Computed values

formula; symmetry; system; theory; average volume per atom [Å^3/atom]
ordered Mg0.2Zn0.8O; Cm, monoclinic; +1% (100) biaxial strain; rigid-ion Morse (force field); 12